Calculated properties

crystal	space group	case	functional	remark	result	measured
rocksalt BaTe	-	-	r2SCAN+rVV10	-	lattice thermal conductivity in its best direction at 300 K by the Boltzmann equation in r2SCAN 9.78 W/(m K)	-
Ag<sub>2</sub>BaMnO<sub>8</sub>V<sub>2</sub>	P-3	-	r2SCAN+U	-	shear modulus 30 GPa; Young's modulus 81 GPa	-
Al<sub>4</sub>As<sub>4</sub>CdSe	R3m	-	r2SCAN+rVV10	-	volume 23.6 Å³/atom	-
MoTeSe	P-3m1	-	r2SCAN+rVV10	-	lattice thermal conductivity along a at 300 K by the Boltzmann equation in r2SCAN 31.75 W/(m K); lattice thermal conductivity along b at 300 K by the Boltzmann equation in r2SCAN 31.75 W/(m K); lattice thermal conductivity along c at 300 K by the Boltzmann equation in r2SCAN 2.00 W/(m K); free path beyond which half of the heat is carried at 300 K by the Boltzmann equation in r2SCAN 109.3 nm; mean lattice thermal conductivity with one isotope of each element at 300 K by the Boltzmann equation in r2SCAN 23.49 W/(m K); share of the heat-carrying phonons' scattering that is by four-phonon collisions at 300 K by the Boltzmann equation in r2SCAN 2.4 %	-
Sc<sub>2</sub>Te	Pnma	-	r2SCAN+rVV10	-	width of the hyperbolic range of photon energy 0.00 eV; chroma C* 8; lightness L* 69; redness a* 2; yellowness b* 8; least plasma energy over polarisations 1.09 eV	-
CrCuO<sub>4</sub>	P-1	-	r2SCAN+U	-	net moment 0.00 μB/atom	-
ScSnO	P4/nmm	-	r2SCAN meta-GGA	-	density 5.68 g/cm³; energy above competing phases 100 meV/atom; cohesive energy 5.58 eV/atom; states at Fermi level 0.21 per eV per atom	-
AgCdCuS<sub>4</sub>Sn	I-4	wavelength: 850, thickness: 800, diameter: 10, bias: 2.8, gap: HSE06, bands: hse06, hole mobility: 16	a device simulation on DFT inputs	with an input set by hand	mobility of holes in the photodiode 16.0 cm²/(V s)	-
Bi<sub>2</sub>Nb<sub>3</sub>O<sub>14</sub>Sr<sub>3</sub>	P-1	-	Meep, on r2SCAN with the gap of HSE06	-	wire-grid extinction ratio at 365 nm 1.6 dB; wire-grid transmittance at 365 nm 91 %	-
Rh2O3(II)-type Al<sub>2</sub>O<sub>3</sub>(210) slab	-	-	r2SCAN meta-GGA	-	surface energy 1.75 J/m2	Al2O3 (phase not stated): mean surface energy = 0.905 J/m² (face)
K2ThMo3O12	C2/c	-	HSE06 hybrid DFT	-	calculated band gap 5.04 eV	-
beta-B<sub>4</sub>LaO<sub>12</sub>Sc<sub>3</sub>	-	-	r2SCAN+U	-	bulk modulus 160 GPa	-
CaGe2	P-3m1	-	r2SCAN meta-GGA	-	spin polarisation of the current, negative for the minority spin 0.00 %; lowest plasma frequency of any direction 1.33 eV; highest plasma frequency of any direction 1.94 eV; resistivity times mean free path 83.5 10⁻¹⁶ Ω m²; resistivity times mean free path, along the best axis 68.7 10⁻¹⁶ Ω m²; resistivity times mean free path, along the worst axis 146.9 10⁻¹⁶ Ω m²	-
mullite-type Al<sub>5</sub>BO<sub>9</sub>	-	-	B3LYP	-	net moment 0.00 μB/atom	-
delafossite CuGaO<sub>2</sub>	R-3m	-	HSE06 hybrid DFT	or more	least vertical distance from the electrons' band to the next, near its edge, in HSE06 3 eV	-
CsNdTe<sub>3</sub>Zn	Cmcm	-	r2SCAN+rVV10	-	shear modulus 13 GPa; Young's modulus 31 GPa	-